Relaxed structures from a DFT study of interstitial N in HfZrO4 (P21)

They can include metastable forms and reference structures, such as a clean host or a free molecule. Learned potentials proposed many of the starting structures, and made any amorphous part.

A periodic cell (Hf16NO64Zr16, charge +2, net moment 1 μB), relaxed in HSE06 with forces of up to 0.17 eV/Å left:
97
Lattice="-0.0046 0 10.5321 10.0993 0 5.2652 -0.0023 10.1551 5.266" pbc="T T T"
O 2.154 0.652 2.007
Zr 1.128 2.514 2.582
O 2.851 3.279 3.306
O 0.172 1.301 3.896
O 5.242 1.291 3.884
O 0.19 6.367 3.862
O 0.19 3.827 4.078
O 2.857 5.821 4.545
O 2.861 0.778 4.591
O 7.934 0.789 4.578
Hf 3.88 2.555 5.104
Hf 6.254 0.018 5.449
Hf 1.176 5.116 5.446
Hf 1.191 0.013 5.459
O 7.277 3.333 5.971
O 2.201 8.354 5.97
O 2.219 3.318 6.094
O 4.879 1.304 6.484
O 9.913 1.319 6.514
O 4.857 6.369 6.495
O 4.837 3.83 6.692
O 2.184 0.792 7.231
O 7.241 0.764 7.183
O 2.178 5.824 7.191
O 7.203 5.791 7.215
Zr 1.029 2.55 7.65
Zr 6.267 2.584 7.679
Zr 1.214 7.689 7.721
Zr 6.258 7.637 7.774
Zr 8.924 0.027 8.047
Zr 3.916 5.21 8.031
Zr 8.927 5.107 8.068
Zr 3.883 10.147 8.103
O 7.966 3.263 8.585
O 2.899 8.381 8.625
O 7.95 8.369 8.635
O 2.678 3.274 9.028
O 5.353 1.258 9.111
O 5.237 6.371 9.135
O 0.135 6.462 9.109
O 0.23 1.328 9.164
O 5.213 3.823 9.262
O 0.126 3.923 9.28
O 0.203 8.949 9.321
O 5.255 8.906 9.346
O 2.809 5.962 9.736
O 7.912 5.817 9.825
O 3.044 0.574 9.851
O 7.958 0.706 9.85
N 2.246 3.614 10.278
Hf 4.231 2.345 10.389
Hf 8.875 2.561 10.356
Hf 3.874 7.648 10.379
Hf 8.945 7.643 10.379
Hf 1.053 5.371 10.63
Hf 1.241 0.043 10.73
Hf 6.218 5.087 10.697
O 2.182 2.58 11.055
O 7.155 3.236 11.203
O 2.184 8.383 11.256
O 7.265 8.371 11.259
O 4.847 6.343 11.737
O 4.967 1.198 11.807
O 9.913 1.322 11.764
O 9.923 6.383 11.757
O 4.819 3.768 11.932
O 9.843 3.844 11.899
O 4.892 8.892 11.947
O 9.943 8.928 11.938
O 2.159 5.803 12.387
O 7.189 5.789 12.44
O 7.274 0.723 12.482
Zr 6.229 7.628 13.003
Zr 1.172 7.659 13.032
Zr 6.259 2.547 13.056
Zr 3.852 5.115 13.33
Zr 8.887 5.142 13.32
Zr 3.873 10.129 13.314
Zr 8.934 0.022 13.383
O 2.906 8.306 13.845
O 7.934 3.286 13.867
O 7.918 8.377 13.878
O 5.228 6.359 14.394
O 5.225 3.83 14.595
O 0.222 8.924 14.612
O 5.27 8.882 14.59
O 7.9 5.866 15.083
Hf 8.955 2.584 15.638
Hf 3.885 7.646 15.62
Hf 8.913 7.706 15.611
Hf 6.23 5.115 15.96
Hf 6.311 10.079 15.995
O 7.247 8.332 16.544
O 9.825 6.456 17.049
O 10.093 3.876 17.176
O 4.888 8.871 17.235
O 9.931 8.952 17.228

A periodic cell (Hf16NO64Zr16, charge -1), relaxed in HSE06 with forces of up to 0.27 eV/Å left:
97
Lattice="-0.0046 0 10.5321 10.0993 0 5.2652 -0.0023 10.1551 5.266" pbc="T T T"
N 2.32 0.975 1.794
Zr 1.169 2.682 2.46
O 2.86 3.352 3.378
O 5.22 1.276 3.833
O 0.195 6.402 3.844
O 0.188 1.376 3.888
O 0.175 3.892 4.066
O 7.917 0.761 4.549
O 2.89 0.748 4.582
O 2.889 5.842 4.56
Hf 3.883 2.553 5.084
Hf 1.175 0.044 5.409
Hf 6.24 0.016 5.428
Hf 1.21 5.117 5.444
O 2.189 8.327 5.898
O 2.202 3.296 5.974
O 7.245 3.286 5.966
O 4.881 1.296 6.465
O 9.902 1.326 6.499
O 4.881 6.372 6.47
O 4.888 3.834 6.689
O 2.167 0.738 7.166
O 7.245 0.723 7.187
O 2.187 5.822 7.195
O 7.233 5.828 7.182
Zr 1.2 2.564 7.738
Zr 6.253 2.553 7.734
Zr 1.214 7.708 7.695
Zr 6.232 7.651 7.734
O 1.617 10.025 7.71
Zr 3.869 0.029 8.048
Zr 8.988 0.051 8.053
Zr 3.877 5.113 8.073
Zr 8.918 5.139 8.07
Zr 3.809 10.1 8.066
O 2.889 3.279 8.598
O 7.938 3.295 8.598
O 3.017 8.14 8.587
O 7.947 8.351 8.587
O 0.181 1.315 9.131
O 5.239 1.288 9.096
O 5.276 6.346 9.125
O 0.211 6.4 9.103
O 5.243 3.813 9.337
O 0.202 3.852 9.32
O 0.151 8.912 9.339
O 5.276 8.893 9.323
O 2.852 0.757 9.749
O 7.93 0.772 9.808
O 7.928 5.818 9.829
O 2.911 5.779 9.858
Hf 8.934 7.649 10.342
Hf 3.87 2.542 10.362
Hf 8.938 2.583 10.364
Hf 3.905 7.611 10.378
Hf 6.252 0.029 10.682
Hf 1.188 5.137 10.685
Hf 6.241 5.081 10.707
Hf 1.186 0.017 10.756
O 7.246 3.291 11.241
O 2.202 3.351 11.24
O 7.21 8.337 11.206
O 2.195 8.375 11.199
O 4.919 1.296 11.697
O 9.913 1.31 11.749
O 9.947 6.382 11.735
O 4.885 6.353 11.75
O 9.939 3.842 11.949
O 4.879 8.908 11.935
O 9.804 8.878 11.853
O 4.876 3.82 11.963
O 7.242 0.727 12.449
O 2.174 5.833 12.461
O 7.248 5.819 12.454
Zr 6.232 2.537 12.998
Zr 1.19 7.673 12.987
Zr 6.26 7.653 12.985
Zr 8.943 0.036 13.327
Zr 3.874 5.109 13.33
Zr 8.944 5.119 13.323
O 2.914 8.34 13.835
O 7.938 3.281 13.864
O 7.931 8.364 13.863
O 5.255 6.369 14.383
O 0.209 8.931 14.546
O 5.247 3.825 14.591
O 5.253 8.916 14.573
O 7.932 5.822 15.091
Hf 8.928 2.571 15.614
Hf 3.905 7.636 15.606
Hf 8.918 7.644 15.621
Hf 6.237 5.091 15.966
O 7.237 8.368 16.498
O 9.921 6.405 17.004
O 9.903 3.883 17.187
O 4.868 8.908 17.191
O 9.925 8.933 17.193

A periodic cell (Hf16NO64Zr16, charge +2, net moment 1 μB), relaxed in DD-RSH-CAM with forces of up to 0.50 eV/Å left:
97
Lattice="-0.0046 0 10.5321 10.0993 0 5.2652 -0.0023 10.1551 5.266" pbc="T T T"
O 2.174 0.676 1.992
Zr 1.131 2.504 2.581
O 2.833 3.299 3.316
O 0.174 6.36 3.848
O 0.154 1.294 3.873
O 5.225 1.283 3.861
O 0.177 3.82 4.091
O 2.84 5.837 4.529
O 2.845 0.797 4.575
O 7.917 0.806 4.562
Hf 3.878 2.544 5.106
Hf 6.26 0.007 5.448
Hf 1.181 5.104 5.443
Hf 1.198 0 5.455
O 7.294 3.348 5.987
O 2.219 8.372 5.988
O 2.234 3.333 6.104
O 4.894 1.295 6.465
O 9.927 1.313 6.498
O 4.866 6.356 6.483
O 4.855 3.822 6.707
O 2.202 0.807 7.218
O 7.259 0.782 7.172
O 2.198 5.844 7.175
O 7.217 5.809 7.202
Zr 1.039 2.534 7.648
Zr 6.272 2.573 7.682
Zr 1.222 7.675 7.726
Zr 6.265 7.625 7.781
Zr 8.922 0.017 8.043
Zr 3.916 5.2 8.023
Zr 8.923 5.098 8.064
Zr 3.882 10.134 8.099
O 7.946 3.285 8.601
O 2.877 8.403 8.642
O 7.931 8.39 8.653
O 2.669 3.29 9.029
O 0.213 1.322 9.144
O 5.332 1.252 9.091
O 5.22 6.365 9.117
O 0.123 6.452 9.1
O 5.204 3.815 9.276
O 0.107 3.918 9.297
O 0.185 8.941 9.341
O 5.241 8.898 9.364
O 2.791 5.975 9.719
O 3.03 0.587 9.835
O 7.94 0.726 9.836
O 7.895 5.838 9.809
N 2.248 3.627 10.272
Hf 4.222 2.331 10.385
Hf 8.874 2.553 10.358
Hf 3.867 7.636 10.383
Hf 8.941 7.632 10.385
Hf 1.047 5.366 10.626
Hf 1.245 0.034 10.731
Hf 6.224 5.076 10.695
O 2.193 2.593 11.053
O 7.176 3.259 11.221
O 2.203 8.4 11.274
O 7.284 8.391 11.279
O 9.935 1.318 11.746
O 4.858 6.332 11.724
O 9.936 6.373 11.744
O 4.986 1.186 11.786
O 4.83 3.754 11.945
O 9.859 3.835 11.916
O 0.003 3.876 11.931
O 4.907 8.881 11.967
O 9.961 8.92 11.961
O 2.171 5.821 12.374
O 7.207 5.811 12.426
O 7.297 0.746 12.468
Zr 1.175 7.649 13.039
Zr 6.234 7.617 13.009
Zr 6.263 2.534 13.055
Zr 3.847 5.103 13.327
Zr 8.883 5.126 13.316
Zr 3.868 10.117 13.312
Zr 8.93 0.01 13.38
O 7.911 3.309 13.88
O 2.889 8.322 13.861
O 7.894 8.402 13.899
O 5.212 6.352 14.377
O 5.211 3.823 14.607
O 0.209 8.915 14.63
O 5.256 8.874 14.609
O 7.883 5.884 15.068
Hf 8.948 2.573 15.638
Hf 3.879 7.632 15.624
Hf 8.904 7.695 15.612
Hf 6.234 5.102 15.956
Hf 6.317 10.066 15.991
O 7.267 8.351 16.568
O 9.833 6.455 17.037
O 4.905 8.86 17.258
O 9.951 8.951 17.252

A periodic cell (Hf16NO64Zr16, charge -1), relaxed in DD-RSH-CAM with forces of up to 0.27 eV/Å left:
97
Lattice="-0.0046 0 10.5321 10.0993 0 5.2652 -0.0023 10.1551 5.266" pbc="T T T"
N 2.332 0.977 1.794
Zr 1.169 2.668 2.47
O 2.838 3.371 3.393
O 5.203 1.271 3.811
O 0.177 6.394 3.819
O 0.163 1.366 3.866
O 0.156 3.882 4.088
O 7.897 0.781 4.535
O 2.87 5.859 4.544
O 2.869 0.765 4.567
Hf 3.882 2.539 5.085
Hf 1.178 0.032 5.412
Hf 6.241 0.003 5.424
Hf 1.215 5.1 5.442
O 2.207 8.336 5.912
O 2.222 3.312 5.991
O 7.265 3.309 5.983
O 4.896 1.289 6.444
O 9.914 1.311 6.481
O 4.899 6.365 6.451
O 4.907 3.829 6.713
O 7.262 0.748 7.171
O 2.189 0.764 7.152
O 2.208 5.841 7.182
O 7.256 5.852 7.167
Zr 6.253 2.541 7.736
Zr 1.201 2.551 7.741
Zr 6.237 7.638 7.738
Zr 1.219 7.691 7.692
O 1.643 10.04 7.688
Zr 3.864 0.015 8.045
Zr 8.976 0.039 8.047
Zr 3.875 5.1 8.072
Zr 8.914 5.127 8.069
Zr 3.806 10.079 8.069
O 2.866 3.301 8.614
O 7.913 3.317 8.615
O 2.991 8.158 8.608
O 7.926 8.377 8.606
O 0.161 1.31 9.108
O 5.22 1.28 9.069
O 5.259 6.338 9.103
O 0.196 6.393 9.08
O 0.183 3.845 9.343
O 0.147 8.916 9.341
O 5.259 8.882 9.345
O 5.225 3.806 9.36
O 2.834 0.775 9.737
O 7.908 0.792 9.791
O 2.893 5.793 9.844
O 7.909 5.84 9.813
Hf 8.934 7.638 10.347
Hf 3.866 2.528 10.36
Hf 8.931 2.569 10.367
Hf 3.898 7.598 10.38
Hf 6.255 0.015 10.68
Hf 1.192 5.12 10.689
Hf 6.246 5.071 10.704
Hf 1.192 0.001 10.756
O 2.211 8.397 11.216
O 7.229 8.359 11.222
O 7.266 3.314 11.259
O 2.222 3.363 11.261
O 4.942 1.298 11.669
O 9.931 1.302 11.729
O 4.903 6.345 11.731
O 9.965 6.368 11.711
O 9.819 8.86 11.874
O 4.894 3.815 11.987
O 9.957 3.831 11.973
O 4.894 8.899 11.957
O 7.264 0.753 12.434
O 7.272 5.844 12.44
O 2.199 5.86 12.445
Zr 6.235 2.526 13.001
Zr 6.263 7.639 12.987
Zr 1.191 7.659 12.989
Zr 8.938 0.023 13.324
Zr 3.872 5.097 13.325
Zr 8.942 5.105 13.321
O 2.891 8.364 13.849
O 7.915 3.306 13.881
O 7.91 8.391 13.877
O 5.238 6.362 14.36
O 5.229 3.82 14.614
O 0.192 8.924 14.566
O 5.237 8.909 14.593
O 7.914 5.847 15.073
Hf 8.921 2.559 15.614
Hf 3.903 7.62 15.605
Hf 8.919 7.635 15.617
Hf 6.243 5.082 15.965
O 7.26 8.389 16.514
O 9.939 6.399 16.98
O 9.921 3.873 17.214
O 4.885 8.899 17.213
O 9.942 8.927 17.212

A periodic cell (Hf16NO64Zr16, charge -1), relaxed in HSE06 with forces of up to 0.32 eV/Å left:
97
Lattice="-0.0046 0 10.5321 10.0993 0 5.2652 -0.0023 10.1551 5.266" pbc="T T T"
O 2.133 0.727 1.963
Zr 1.174 2.568 2.485
Zr 3.857 0.056 2.812
O 2.877 3.28 3.365
O 0.159 6.373 3.843
O 0.167 1.29 3.862
O 5.22 1.316 3.87
O 0.165 3.836 4.068
O 2.848 0.759 4.6
O 7.905 0.752 4.564
O 2.843 5.834 4.558
Hf 3.875 2.582 5.118
Hf 6.224 0.025 5.441
Hf 1.159 5.091 5.448
O 2.16 3.287 5.952
O 7.218 3.311 5.99
O 2.16 8.381 5.971
O 4.892 1.296 6.459
O 9.89 1.3 6.489
O 4.874 6.43 6.46
O 4.857 3.914 6.646
O 2.034 0.523 7.211
O 7.214 0.75 7.199
O 7.209 5.835 7.198
O 2.186 5.891 7.154
Zr 1.225 2.476 7.728
Zr 6.158 2.59 7.744
Zr 1.165 7.649 7.734
Zr 6.223 7.68 7.726
Zr 8.887 0.035 8.078
Zr 3.835 0.091 8.106
O 3.419 2.411 8.091
Zr 8.896 5.092 8.064
Zr 3.884 5.23 8.069
O 7.898 3.264 8.611
O 2.865 8.375 8.603
O 7.91 8.367 8.615
N 2.722 3.515 8.74
O 0.173 1.289 9.14
O 0.167 6.357 9.101
O 5.242 6.42 9.142
O 5.343 1.263 9.21
O 5.237 3.865 9.3
O 0.157 8.891 9.314
O 5.22 8.944 9.325
O 0.124 3.838 9.369
O 7.898 5.826 9.831
O 2.835 5.887 9.824
O 2.854 0.709 9.901
O 7.93 0.722 9.856
Hf 3.86 2.551 10.312
Hf 8.909 2.554 10.368
Hf 8.906 7.632 10.361
Hf 3.858 7.673 10.373
Hf 1.131 0.017 10.727
Hf 6.207 0.029 10.724
Hf 1.168 5.08 10.707
Hf 6.211 5.11 10.719
Hf 1.134 10.148 10.687
O 7.23 3.3 11.247
O 2.134 8.316 11.206
O 7.211 8.361 11.239
O 2.193 3.295 11.313
O 9.864 1.273 11.736
O 4.839 6.391 11.742
O 9.894 6.365 11.735
O 4.831 1.314 11.783
O 4.859 3.852 11.932
O 9.885 8.907 11.947
O 9.926 3.814 11.964
O 4.827 8.939 11.959
O 7.198 0.739 12.475
O 2.153 5.82 12.467
O 7.204 5.823 12.465
Zr 6.195 2.576 13.002
Zr 1.16 7.655 12.991
Zr 6.192 7.659 13.004
Zr 8.914 0.034 13.328
Zr 3.846 5.104 13.326
Zr 8.912 5.076 13.329
O 7.897 3.268 13.88
O 2.852 8.362 13.868
O 7.889 8.359 13.874
O 5.204 6.38 14.379
O 5.228 3.85 14.582
O 0.161 8.912 14.594
O 5.195 8.921 14.595
O 7.895 5.83 15.086
Hf 8.893 2.565 15.645
Hf 8.902 7.621 15.62
Hf 3.836 7.656 15.617
Hf 6.202 5.121 15.965
O 7.215 8.355 16.499
O 9.897 6.352 16.99
O 9.901 3.826 17.235
O 4.844 8.939 17.22
O 9.863 8.883 17.202

A periodic cell (Hf16NO64Zr16, net moment 1 μB), relaxed in DD-RSH-CAM with forces of up to 0.39 eV/Å left:
97
Lattice="-0.0046 0 10.5321 10.0993 0 5.2652 -0.0023 10.1551 5.266" pbc="T T T"
O 2.125 0.679 1.974
Zr 1.187 2.534 2.466
Zr 3.842 0.026 2.801
O 2.852 3.283 3.365
O 0.143 1.286 3.843
O 5.198 1.298 3.817
O 0.164 6.343 3.826
O 0.168 3.817 4.08
O 7.866 0.774 4.532
O 2.84 0.769 4.575
O 2.855 5.798 4.57
Hf 3.859 2.56 5.094
Hf 1.164 0.01 5.436
Hf 6.235 0.003 5.4
Hf 1.172 5.07 5.449
O 2.194 3.283 6.009
O 7.251 3.306 5.992
O 2.107 8.23 5.984
O 4.88 1.279 6.43
O 4.869 6.383 6.438
O 9.863 1.282 6.485
O 4.878 3.825 6.696
O 7.195 0.734 7.188
O 2.163 5.806 7.2
O 7.238 5.856 7.168
O 2.197 0.749 7.258
Zr 6.233 2.551 7.731
Zr 6.216 7.652 7.707
Zr 1.195 2.555 7.779
Zr 1.174 7.602 7.754
Zr 3.867 5.129 8.037
Zr 8.913 5.076 8.041
Zr 8.88 0.026 8.088
O 7.918 3.284 8.602
O 2.866 3.393 8.636
O 2.85 8.369 8.608
O 7.876 8.375 8.617
O 0.064 1.272 9.053
O 5.08 1.322 9.088
O 0.147 6.353 9.106
O 5.214 6.404 9.088
O 5.3 3.9 9.3
O 5.203 8.925 9.31
O 0.18 3.808 9.358
O 0.152 8.909 9.358
O 2.905 0.032 9.834
O 7.833 0.801 9.798
O 7.903 5.837 9.793
O 2.849 5.87 9.813
N 2.492 1.279 10.076
Hf 3.861 7.629 10.346
Hf 8.915 2.55 10.368
Hf 3.965 2.774 10.401
Hf 8.896 7.59 10.351
Hf 6.166 0.036 10.683
Hf 1.187 5.091 10.711
Hf 6.257 5.131 10.712
O 2.205 8.416 11.247
O 7.241 8.367 11.236
O 7.257 3.33 11.253
O 2.274 3.437 11.341
O 4.835 1.344 11.7
O 9.926 1.281 11.712
O 9.905 6.343 11.725
O 4.879 6.383 11.718
O 4.902 8.887 11.912
O 9.936 3.812 11.988
O 4.924 3.886 11.984
O 9.871 8.877 11.995
O 7.202 0.777 12.427
O 2.171 5.853 12.445
O 7.256 5.854 12.441
Zr 6.231 2.568 13.013
Zr 1.173 7.611 12.991
Zr 6.241 7.622 13.009
Zr 3.921 10.097 13.205
Zr 8.873 0.007 13.29
Zr 3.832 5.11 13.337
Zr 8.915 5.083 13.331
O 2.937 8.191 13.775
O 7.891 3.314 13.896
O 7.907 8.371 13.89
O 5.208 6.357 14.365
O 5.21 3.83 14.608
O 0.133 8.872 14.589
O 5.255 8.902 14.552
O 7.877 5.855 15.073
Hf 8.909 2.535 15.621
Hf 3.834 7.63 15.595
Hf 8.894 7.628 15.637
Hf 6.218 5.087 15.96
Hf 1.038 10.045 16.031
O 7.234 8.426 16.514
O 9.916 6.362 16.984
O 9.943 3.813 17.225
O 4.833 8.931 17.192
O 9.919 8.899 17.226

A periodic cell (Hf16NO64Zr16, charge +2, atomic moments summing to 0.8 μB), relaxed in r2SCAN with forces of up to 0.25 eV/Å left:
97
Lattice="-0.0046 0 10.5321 10.0993 0 5.2652 -0.0023 10.1551 5.266" pbc="T T T"
O 2.113 0.667 1.958
Zr 1.17 2.517 2.491
Zr 3.868 0.046 2.765
O 2.875 3.321 3.303
O 5.213 1.337 3.848
O 0.15 1.276 3.865
O 0.215 6.367 3.853
O 0.174 3.839 4.059
O 7.889 0.721 4.53
O 2.849 0.779 4.548
Hf 3.859 2.562 5.071
Hf 1.164 0.037 5.416
Hf 1.163 5.097 5.427
Hf 6.223 0.096 5.452
O 2.194 3.323 5.936
O 7.199 3.25 5.937
O 2.201 8.364 5.977
O 4.845 6.368 6.443
O 4.827 1.336 6.47
O 9.86 1.269 6.468
O 4.877 3.841 6.62
O 2.124 0.745 7.175
O 7.203 0.743 7.19
O 2.175 5.8 7.22
O 7.159 5.782 7.214
Zr 1.157 2.536 7.697
Zr 6.221 7.648 7.728
Zr 1.193 7.659 7.734
Zr 6.221 2.571 7.75
Zr 3.916 5.054 7.945
Zr 8.912 0.014 8.06
Zr 3.83 0.079 8.078
Zr 8.878 5.126 8.121
O 2.914 3.165 8.52
O 7.924 3.283 8.612
O 7.963 8.312 8.583
O 2.903 8.324 8.677
O 0.154 1.254 9.108
O 5.203 1.316 9.141
O 0.232 6.307 9.148
O 5.049 6.42 9.161
O 0.086 3.736 9.264
O 5.246 3.862 9.287
O 0.206 8.883 9.333
O 5.33 8.995 9.286
O 2.835 0.739 9.84
O 7.869 0.759 9.815
O 7.858 5.88 9.836
O 2.869 5.09 9.998
Hf 3.804 2.591 10.336
Hf 8.892 2.56 10.352
Hf 8.918 7.66 10.371
Hf 3.994 7.912 10.433
Hf 1.149 0.035 10.709
Hf 6.194 0.036 10.686
Hf 0.813 4.887 10.675
Hf 6.18 5.128 10.688
N 2.775 6.167 10.761
O 2.006 3.106 11.208
O 7.215 3.333 11.208
O 7.252 8.411 11.236
O 2.243 8.507 11.316
O 4.801 1.311 11.713
O 9.875 1.288 11.713
O 9.902 6.368 11.729
O 4.9 6.465 11.772
O 9.901 3.832 11.902
O 4.803 3.872 11.885
O 9.913 8.899 11.923
O 4.909 9.007 11.945
O 2.345 5.822 12.053
O 7.172 0.738 12.434
O 7.182 5.805 12.465
Zr 6.202 2.569 12.945
Zr 1.134 7.742 13.028
Zr 6.254 7.689 13.006
Zr 8.883 0.023 13.288
Zr 8.881 5.09 13.277
Zr 4.009 5.101 13.412
O 7.883 3.245 13.844
O 2.889 8.342 13.868
O 7.975 8.302 13.885
O 5.303 6.391 14.439
O 5.241 3.862 14.567
O 0.198 8.908 14.578
O 5.235 8.926 14.581
O 2.82 5.859 14.982
O 7.978 5.78 15.137
Hf 8.833 2.468 15.598
Hf 8.93 7.628 15.634
Hf 3.874 7.664 15.621
Hf 6.261 5.103 15.968
O 7.242 8.362 16.494
O 9.916 6.359 17.062
O 9.791 3.8 17.208
O 4.854 8.909 17.19
O 9.908 8.911 17.18

A periodic cell (Hf16NO64Zr16, charge +2, atomic moments summing to 0.8 μB), relaxed in r2SCAN with forces of up to 0.25 eV/Å left:
97
Lattice="-0.0046 0 10.5321 10.0993 0 5.2652 -0.0023 10.1551 5.266" pbc="T T T"
O 2.177 0.723 1.954
Zr 1.195 2.581 2.468
O 2.906 3.246 3.41
O 0.235 1.229 3.881
O 5.051 1.343 3.895
O 0.149 6.354 3.865
O 0.208 3.806 4.067
O 2.849 5.857 4.548
O 7.86 0.802 4.57
O 2.871 0.013 4.732
Hf 3.996 2.835 5.167
Hf 6.182 0.05 5.422
Hf 1.164 5.115 5.416
N 2.777 1.09 5.495
O 2.194 8.401 5.936
O 7.255 3.333 5.97
O 2.244 3.429 6.05
O 9.904 1.29 6.462
O 4.902 1.388 6.506
O 4.827 6.413 6.47
O 4.911 3.929 6.679
O 2.347 0.745 6.787
O 7.184 0.727 7.199
O 2.124 5.822 7.175
O 7.203 5.82 7.19
Zr 6.256 2.612 7.741
Zr 1.157 7.614 7.697
Zr 1.135 2.665 7.762
Zr 6.22 7.648 7.75
Zr 3.916 10.132 7.945
Zr 8.884 0.012 8.011
Zr 4.011 0.024 8.146
Zr 8.911 5.092 8.06
Zr 3.83 5.156 8.078
O 2.914 8.242 8.52
O 7.977 3.225 8.618
O 2.892 3.265 8.602
O 7.924 8.36 8.612
O 0.212 1.289 9.119
O 0.154 6.332 9.108
O 5.202 6.394 9.142
O 5.305 1.313 9.173
O 0.2 3.831 9.312
O 5.237 3.849 9.315
O 0.086 8.813 9.264
O 5.246 8.939 9.287
O 2.822 0.781 9.717
O 2.835 5.817 9.84
O 7.869 5.836 9.815
O 7.981 0.702 9.871
Hf 3.803 7.668 10.336
Hf 3.877 2.587 10.355
Hf 8.932 2.551 10.368
Hf 8.892 7.637 10.352
Hf 1.161 0.019 10.693
Hf 6.263 0.025 10.702
Hf 1.149 5.113 10.709
Hf 6.194 5.113 10.686
Hf 0.813 9.965 10.675
O 2.199 3.286 11.243
O 7.245 3.284 11.228
O 2.005 8.183 11.208
O 7.215 8.411 11.208
O 4.843 1.29 11.709
O 4.802 6.389 11.713
O 9.875 6.366 11.712
O 9.918 1.282 11.796
O 4.856 3.832 11.924
O 9.909 3.834 11.914
O 4.804 8.95 11.885
O 9.901 8.909 11.902
O 7.172 5.816 12.434
O 7.157 0.704 12.479
O 2.109 5.745 12.49
Zr 6.202 7.647 12.945
Zr 6.219 2.57 12.994
Zr 1.165 7.595 13.023
Zr 3.864 5.124 13.297
Zr 8.883 5.101 13.288
Zr 8.876 0.049 13.387
O 7.961 3.234 13.849
O 7.883 8.323 13.844
O 2.871 8.399 13.835
O 5.208 6.415 14.38
O 5.327 3.917 14.552
O 0.17 8.917 14.59
O 5.241 8.939 14.567
O 7.884 5.799 15.062
Hf 8.915 2.583 15.636
Hf 8.833 7.545 15.598
Hf 3.854 7.639 15.602
Hf 6.218 5.173 15.984
O 7.195 8.327 16.469
O 9.856 6.346 17
O 9.91 3.822 17.189
O 4.872 8.919 17.151
O 9.791 8.877 17.209

A periodic cell (Hf16NO64Zr16, atomic moments summing to 0.7 μB), relaxed in r2SCAN with forces of up to 0.17 eV/Å left:
97
Lattice="-0.0046 0 10.5321 10.0993 0 5.2652 -0.0023 10.1551 5.266" pbc="T T T"
O 2.088 0.638 1.976
Zr 1.185 2.549 2.459
Zr 3.845 0.047 2.799
O 2.893 3.25 3.344
O 5.219 1.308 3.85
O 0.164 1.291 3.875
O 0.184 6.349 3.86
O 0.197 3.823 4.068
O 2.846 0.758 4.593
O 7.875 0.756 4.558
O 2.864 5.784 4.597
Hf 3.867 2.577 5.093
Hf 1.158 0.026 5.439
Hf 6.224 0.022 5.402
Hf 1.165 5.087 5.452
O 2.186 3.267 5.984
O 7.242 3.292 5.969
O 2.09 8.204 5.958
O 4.855 1.293 6.438
O 4.842 6.398 6.448
O 9.842 1.29 6.492
O 4.86 3.838 6.665
O 7.156 0.695 7.203
O 2.125 5.771 7.218
O 7.198 5.82 7.185
O 2.155 0.708 7.27
Zr 6.228 2.567 7.729
Zr 6.211 7.671 7.704
Zr 1.197 2.564 7.782
Zr 1.167 7.621 7.754
Zr 8.916 5.092 8.045
Zr 3.871 5.15 8.038
Zr 8.884 0.042 8.091
O 7.956 3.246 8.587
O 2.902 3.366 8.62
O 2.889 8.333 8.591
O 7.915 8.334 8.6
O 0.082 1.272 9.087
O 5.096 1.329 9.12
O 0.168 6.36 9.142
O 5.236 6.411 9.125
O 5.325 3.906 9.29
O 0.177 8.918 9.345
O 5.228 8.936 9.297
O 0.205 3.814 9.351
O 7.838 0.79 9.823
O 7.915 5.821 9.819
O 2.86 5.855 9.839
O 2.925 0.003 9.864
N 2.504 1.281 10.084
Hf 3.868 7.644 10.342
Hf 8.924 2.567 10.367
Hf 3.964 2.781 10.39
Hf 8.904 7.602 10.35
Hf 6.152 0.056 10.682
Hf 1.177 5.108 10.714
Hf 6.248 5.15 10.711
O 7.248 3.318 11.23
O 2.197 8.401 11.22
O 7.231 8.351 11.208
O 2.266 3.43 11.314
O 9.898 1.287 11.721
O 4.803 1.357 11.712
O 9.878 6.35 11.738
O 4.851 6.393 11.732
O 4.883 8.899 11.882
O 9.918 3.815 11.956
O 4.914 3.901 11.957
O 9.848 8.886 11.957
O 7.159 0.74 12.443
O 2.13 5.82 12.462
O 7.219 5.819 12.46
Zr 6.228 2.587 13.012
Zr 1.17 7.634 12.991
Zr 6.241 7.64 13.004
Zr 3.918 10.113 13.211
Zr 8.873 0.019 13.291
Zr 3.837 5.137 13.34
Zr 8.921 5.098 13.335
O 2.974 8.158 13.76
O 7.93 3.277 13.882
O 7.946 8.333 13.876
O 5.229 6.371 14.402
O 5.282 8.913 14.541
O 5.235 3.843 14.598
O 0.156 8.876 14.575
O 7.888 5.838 15.102
Hf 8.918 2.549 15.622
Hf 8.903 7.643 15.636
Hf 3.838 7.651 15.596
Hf 6.21 5.104 15.964
Hf 1.033 10.06 16.018
O 7.227 8.414 16.49
O 9.889 6.372 16.999
O 9.924 3.82 17.194
O 4.813 8.941 17.159
O 9.9 8.906 17.191
